We ran r²SCAN on YMgZn3 [Cmcm] and found that its A^U is 1.2.

We ran r2SCAN+SOC on Rb2LiCrS4 [Fddd] and found that its magnetic anisotropy constant K is 0.013 MJ/m³ and its magnetic anisotropy energy (MAE) is 0.018 meV per magnetic atom.

When SrSc2Ni9 [R-3m] is calculated with r2SCAN+SOC, the magnetic anisotropy constant K is -0.23 MJ/m³ and the magnetic anisotropy energy (MAE) is -0.026 meV per magnetic atom.

We ran r2SCAN with HSE06 band edges on a Zr_La center in perovskite LaInO3 (remark: further charges may be stable) and found that its (1+/1-) CTL below the CBM is 0.04 eV.

When Y2Pt6Ge [P-3m1] is calculated with r²SCAN, the EFG tensor eigenvalue Vzz for Pt is -17.2 ×10²¹ V/m² and the asymmetry parameter of the electric field gradient at Pt is 0.08.

When recoil-free γ-ray resonance absorption by iridium-193 in MnIr2Al8 [Immm] is calculated with r²SCAN, the nuclear quadrupole splitting of Ir is -2.16 mm/s, the EFG tensor eigenvalue Vzz for Ir is -13.2 ×10²¹ V/m² and the asymmetry parameter of the electric field gradient at Ir is 0.64.

We ran r²SCAN on Ti8Ni3Ag [P4/mmm] and found that its interstitial electron count per f.u. is 0.80.

When Ba3MgAg [Cmcm] is calculated with r²SCAN, the Ba-5d N(EF) per eV per Ba atom is 0.97 and the Ag-4d N(EF) per eV per Ag atom is 0.035.

We ran r²SCAN on FeRh4Ir4 [I4/mmm] and found that its EFG tensor eigenvalue Vzz for Fe is -0.06 ×10²¹ V/m², its asymmetry parameter of the electric field gradient at Rh is 0.62, its EFG tensor eigenvalue Vzz for Ir is -4.50 ×10²¹ V/m² and its asymmetry parameter of the electric field gradient at Ir is 0.29.

When ZrAuSb2 [Amm2] is calculated with r²SCAN, the EFG tensor eigenvalue Vzz for Au is -10.7 ×10²¹ V/m² and the asymmetry parameter of the electric field gradient at Au is 0.72.

We ran r²SCAN on ScIr4B [P6/mmm] and found that its EFG tensor eigenvalue Vzz for B is -0.51 ×10²¹ V/m², its magnitude of e²qQ/h at the B site is 0.499 MHz and its highest-frequency B NQR line is 0.250 MHz.

When LaC2IO6 [C2/c] (calculated at 300 K) is calculated with r²SCAN, the κL ∥ a (within one 100 nm grain) is 2.6 W m⁻¹ K⁻¹, the κL along b in a single 100 nm grain is 2.1 W m⁻¹ K⁻¹ and the phonon thermal conductivity in the c direction inside one 100 nm grain is 3.3 W m⁻¹ K⁻¹.

We ran r2SCAN+rVV10 on Sr8NiCu2 [C2/m] and found that its EFG tensor eigenvalue Vzz for Ni is -1.05 ×10²¹ V/m², its asymmetry parameter of the electric field gradient at Ni is 0.05, its magnitude of e²qQ/h at the Ni site is 4.11 MHz, its highest-frequency Ni NQR line is 2.06 MHz, its EFG tensor eigenvalue Vzz for Cu is 2.29 ×10²¹ V/m² and its asymmetry parameter of the electric field gradient at Cu is 0.95.

When a substitutional Nd impurity at the Sn site in tetragonal Sn2O5S [P-421c, no. 114] (8e (0.01, 0.16, 0.13)) is calculated with HSE06 (remark: 4f levels left out), the (1+/3-) CTL below the CBM is 1.01 eV.

We ran r2SCAN+rVV10 on Fe(110) (Im-3m)/BiFeO3(11-20) (R3c) and found that its shortest interatomic distance across the interface is 1.91 angstrom and its interfacial dipole energy is 1.19 eV.

When positive charge carriers (holes) in Zn2SiO4 phase II is calculated with HSE06+SOC (remark: The holes are so heavy that they may hop rather than move in bands, which the calculation assumes), the maximum power factor divided by relaxation time at 300 K is 25 ×10¹⁰ W/(m K² s), the maximum power factor divided by relaxation time at 600 K is 30 ×10¹⁰ W/(m K² s) and the maximum power factor divided by relaxation time at 900 K is 30 ×10¹⁰ W/(m K² s).

When an As_Ge center in BeGeAs2 [I-42d] is calculated with HSE06 (remark: further charges may be stable), the (1+/0) CTL above the VBM is 0.85 eV and the (1+/0) CTL below the CBM is 0.44 eV.

When Ag3Pd3IrO8 [C2/m] is calculated with r²SCAN, the electronic density of states N(EF) with SO coupling is 0.19 per eV per atom.

When TiVCo2 [P4/mmm] is calculated with r2SCAN+SOC, the mL(V) with spins along the c direction is 0.004 Bohr magnetons and the mL(Ti) with spins along the a direction is -0.011 Bohr magnetons.

We ran r2SCAN+rVV10 with HSE06 band edges on CrGeTe3(0001) (R-3) covered by CaZn2As2(0001) (P-3m1) and found that its VBM of the film relative to the substrate is 0.30 eV and its CBM of the film relative to the substrate is 0.96 eV.

When recoil-free γ-ray resonance absorption by iridium-193 in TcIr [P-6m2] is calculated with r²SCAN, the nuclear quadrupole splitting of Ir is -1.14 mm/s, the EFG tensor eigenvalue Vzz for Ir is -7.40 ×10²¹ V/m² and the asymmetry parameter of the electric field gradient at Ir is 0.00.

We ran r²SCAN on Rb2SrP2O6 [C2/m] (calculated at 300 K) and found that its κL is 1.6 W m⁻¹ K⁻¹, its lattice thermal conductivity κ_pure of isotopically pure material is 1.6 W m⁻¹ K⁻¹, its polycrystalline lattice thermal conductivity (100 nm grain size) is 1.4 W m⁻¹ K⁻¹, its phonon thermal diffusivity is 0.88 mm²/s and its heat-capacity-weighted relative anharmonic linewidth (% of phonon frequency) is 2.9.

We ran r2SCAN with HSE06 band edges on Ba vacancy in BaLa2ZnS5 [I4/mcm] (remark: further charges may be stable) and found that its (2+/0) CTL above the VBM is 0.28 eV and its (2+/0) CTL below the CBM is 2.05 eV.

When a Nb_Si center in sinoite (Si2ON2) (under the most favorable growth conditions for the defect) is calculated with r2SCAN with HSE06 band edges, the formation energy with the Fermi level at midgap is 2.88 eV.

When CsNa3Hg [P21/m] is calculated with r²SCAN, the EFG tensor eigenvalue Vzz for Hg is -8.37 ×10²¹ V/m² and the asymmetry parameter of the electric field gradient at Hg is 0.40.

When Y3BiO7 [Cmcm] is calculated with r²SCAN, the polaronic hole mass is 5.3 m_0.

We ran r²SCAN on recoil-free γ-ray resonance absorption by iridium-193 in CaIrAs [Cmcm] and found that its nuclear quadrupole splitting of Ir is 1.96 mm/s, its EFG tensor eigenvalue Vzz for Ir is 11.8 ×10²¹ V/m² and its asymmetry parameter of the electric field gradient at Ir is 0.67.

When a Hf_Al-N_O pair in rhombohedral LaAlO3 is calculated with r²SCAN (remark: Hf_Al–N_O(+4) has rearranged away from the named sites; Hf_Al–N_O(+4) may not be converged), the (4+/2+) CTL above the VBM is 0.17 eV.

When recoil-free γ-ray resonance absorption by gold-197 in Ba2Ag2Au [C2/m] is calculated with r²SCAN, the nuclear quadrupole splitting of Au is 2.46 mm/s, the EFG tensor eigenvalue Vzz for Au is 23.1 ×10²¹ V/m² and the asymmetry parameter of the electric field gradient at Au is 0.18.

When Ba4MgAg [P4/mmm] is calculated with r²SCAN, the asymmetry parameter of the electric field gradient at Mg is 0.00 and the asymmetry parameter of the electric field gradient at Ag is 0.00.

We ran r2SCAN+SOC on Co2Ni3Pt4 [C2/m] and found that its magnetic anisotropy constant K is 1.94 MJ/m³, its magnetic anisotropy energy (MAE) is 0.28 meV per magnetic atom, its anisotropy field is 6.1 T, its κ (magnetic hardness) is 1.94 and its BH_max limit is 128 kJ/m³.

We ran r2SCAN+U on CaYMo2O8 [I-4] (calculated at 300 K) and found that its 100 × F_cubic/F_harmonic at classical thermal displacements is 15, its four-phonon percentage of the total scattering rate of heat-carrying phonons is 7 and its 100 × κC/(κP + κC) is 15.